According to hybrid DFT (HSE06), Cu2ZnGeTe4 (I-4) (+1.6% biaxial strain in the (001) plane) has a computed lowest direct bandgap of 0.583 eV.
At the DFT-PBE level, β-GaN (+2.25% uniaxial strain along [111]) shows a static dielectric constant κ of 11.4. Experimentally, unstrained GaN (zincblende, F-43m) has a static permittivity of 9.3.
According to DFT-PBE, CaLi2SiO4 (I-42m, No. 121) (at 2.5 GPa) has an electron effective mass of 0.50 m0.
At the GFN1-xTB (tight binding) level, Ni3CoSi8 (P4/mmm, No. 123) (+2.25% shear strain between [110] and [001]) (remark: doubtful: it relaxed to a cell whose proportions differ from the given one's by over 8%) shows a strain energy per atom of 0.401 meV/atom and a stress in shear of 0.350 GPa.
According to DFT (LDA), Mn2PtNi5 (P4/mmm) (remark: doubtful: it includes the strain energy of another functional's geometry) has an enthalpy of formation of -0.03 eV per atom.
At the DFT-PBEsol level, CrCl2 (Pnn2, No. 34) (-0.8% biaxial strain in the (001) plane) shows a hole conductivity effective mass (directional harmonic mean) of 5.496 m0, a maximum site-projected spin moment of 3.240 μB, a strain energy per atom of 0.248 meV/atom and a mean in-plane stress σ∥ (positive = tensile) of -0.257 GPa. As measured, unstrained CrCl2 (distorted rutile, Pnnm) has an ordered moment of 3.86 μB (for Cr).
According to PBEsol+D3(BJ), AuGaSSe (Cm) (+1% biaxial strain in the (001) plane) has an average electron speed at the Fermi level of 2.621 10⁵ m/s.
According to DFT (r2SCAN), tetragonal CrKF3 has a magnetic moment of 0.80 Bohr magnetons per atom.
According to DFT-PBE, a sheet of W2Se3S (+1% biaxial strain in its plane) has a computed electronic band gap of 1.47 eV.
According to MACE-MPA-0 (machine-learned potential), CaZn3O4 (Amm2) has a bulk elastic modulus of 99 GPa.
According to DFT-PBEsol, clinocervantite (SbO2) (-1.5% uniaxial strain along [100]) has a strain energy per atom of 2.076 meV/atom and a σ_uniaxial (tensile > 0) of -3.512 GPa.
According to SevenNet-0+D3(BJ) (machine-learned potential), a 2D slab of PbO (+1% uniaxial strain along a shortest lattice vector) (remark: without LO-TO splitting) has a top zone-centre optical mode of 457 cm⁻¹.
According to PBE+D3, AlGa3N2As2 (Cmm2, No. 35) (+2% biaxial strain in the (001) plane) has a strain energy per atom of 4.711 meV/atom and a mean in-plane stress σ∥ (positive = tensile) of 2.634 GPa.
According to DFT-PBE, ZrCrAgS4 (P2/m, No. 10) has an enthalpy of formation of -0.94 eV per atom.
At the vdW-DF2 level, Hf2Ca2SiCl5 (Immm, No. 71) shows a lowest zone-center optical phonon frequency (negative if imaginary) of -46.36 cm⁻¹.
At the MACE-MPA-0+D3(BJ) (machine-learned potential) level, Al2Ga2GeO8 (C2/m, No. 12) (+2% uniaxial strain along [001], other dimensions held) shows a strain energy per atom of 4.346 meV/atom and a σ_uniaxial (tensile > 0) of 6.601 GPa.
At the rSCAN level, rutile-type FeF2 shows a magnetic moment of 0.00 Bohr magnetons per atom. Experiment gives FeF2 (amorphous) a saturation moment per atom of 1.3 μB (film, approximate; saturated at high field, below 21 K, magnetization).
According to GLLB-SC, HgZnS2 (Cm) (+1.6% biaxial strain in the (001) plane) has an electron effective mass of 0.12 m0.
At the DFT (r2SCAN) level, AlSc4N5 (I4/mmm, No. 139) (at 7.5 GPa) shows an average volume per atom of 10.5 Å^3/atom.
According to DFT (r2SCAN), BiMgLi2 (P4/mmm, No. 123) has an enthalpy of formation of -0.39 eV per atom.
At the HSE06@PBE level, Al2RbCsCl6 (F-43m, No. 216) (on the lattice of CsRbTl2Cl6) shows a computed lowest direct bandgap of 4.218 eV.
According to MS2, Hg2SSe (R-3m, No. 166) has a DOS within ~0.2 eV of EF of 0.466 states/eV per atom and an average electron speed at the Fermi level of 4.788 10⁵ m/s.
At the DFT-PBE level, β-Ge3N4 (P63/m) (-1% biaxial strain in the (0001) plane) shows an average volume per atom of 12.5 Å^3/atom.
According to rigid-ion Morse (force field), SnZnMgO4 (Imma, No. 74) (+0.8% biaxial strain in the (001) plane) has a strain energy per atom of 0.360 meV/atom and a mean in-plane stress σ∥ (positive = tensile) of 0.591 GPa.
At the rSCAN level, ZrSn2PtSe8 (C2/m) (remark: doubtful: it includes the strain energy of another functional's geometry) shows an enthalpy of formation of -0.66 eV per atom.
At the DFT-PBE level, PtZnGe2 (P-3m1) shows a lowest zone-center optical phonon frequency (negative if imaginary) of 47.89 cm⁻¹.
According to MACE-MPA-0 (machine-learned potential), TiPdGe2 (Pmm2, No. 25) (remark: doubtful: it relaxed to a cell whose proportions differ from the given one's by over 8%) has a lowest zone-center optical phonon frequency (negative if imaginary) of 102.9 cm⁻¹.
According to PBE+D3(BJ), ZnGeN2 (P-6m2, No. 187) (at 1.5 GPa) has a unit cell dimension a of 3.245 Å, a cell length c of 5.554 Å, a volumetric mass density of 5.444 g/cm^3, an average nearest-neighbor distance of 1.873 Å, a shortest N–X distance (X in the first shell) of 1.873 Å and a longest N–X distance (X = first-shell neighbor) of 1.873 Å.
At the DFT-PBE level, RuZnP2 (R3m, No. 160) (+1.6% biaxial strain in the (0001) plane) shows a DOS within ~0.2 eV of EF of 0.779 states/eV per atom and an average electron speed at the Fermi level of 3.432 10⁵ m/s.
At the DFT-PBE level, CsCl-type RuSi (Pm-3m, No. 221) (-2% uniaxial strain along [110]) shows a strain energy per atom of 3.211 meV/atom and a σ_uniaxial (tensile > 0) of -4.447 GPa.
At the DFT-PBEsol level, Al4PAs3 (Amm2) shows a unit cell dimension a of 3.982 Å, a lattice constant b of 7.959 Å, a cell length c of 11.25 Å, a volumetric mass density of 3.389 g/cm^3, an average nearest-neighbor distance of 2.417 Å and a shortest Al–X distance (X in the first shell) of 2.391 Å.
At the DFT (LDA) level, a 2D slab of MgO shows an EA of 2.24 eV.